Compound & Space group & Functional & Remark & Mixing energy relative to CrP and CrC in the Cmcm structure [meV per atom] \\
\hline
C5Cr8P3 & C2 & r2SCAN & doubtful: the cell and its end members may not have kept one structure & 141.2 \\